Simulation summary

rev-vdW-DF2 run on MoSTe in No. 160, +3.6% biaxial (0001) strain at constant perpendicular cell length finished: energy relative to the unstrained cell = 33.93 meV/atom, mean in-plane stress, positive in tension = 6.483 GPa
PBE+D3(BJ) run on tantalum diselenide in No. 194 finished: density = 8.974 g/cm³, mean distance to the nearest neighbour = 2.594 Å, lattice constant a = 3.425 Å, lattice constant c = 12.34 Å, mean distance from the Se site to its 3 nearest neighbours = 2.594 Å; vs observed: density = 8.669 g/cm³ (2H), a = 3.437 Å (2H)
MACE-MPA-0 (machine-learned potential) run on barium zirconium tantalum oxide (Ba₂ZrTaO₆) in No. 123, ε = +2% along [100], all other strain components zero finished: energy relative to the unstrained cell = 4.863 meV/atom, uniaxial stress, positive in tension = 5.085 GPa
rev-vdW-DF2 run on MoSe₅Te₃W₃ in No. 156, under biaxial strain of -0.5% in the (0001) plane finished: volume = 22.2 Å³/atom
PET-OMat-S (machine-learned potential) run on tetragonal magnesium orthotitanate finished: volume = 11.1 Å³/atom
PW91 run on AsIn₃NSb in No. 156 finished: density of states within about 0.4 eV of the Fermi level = 0.152 states/eV per atom
DFT (PBEsol) run on MnZnO3 in R32, +3% biaxial strain in the (0001) plane finished: lattice constant a = 5.149 Å, lattice constant c = 12.87 Å, density = 5.674 g/cm³, mean distance to the nearest neighbour = 1.928 Å, shortest distance from Zn to its first shell of neighbours = 2.005 Å, longest distance from Zn to its first shell of neighbours = 2.272 Å
DFT (PBE) run on Sn3V2O8, sheet, +3.6% biaxial strain in its plane finished: ionization energy = 5.66 eV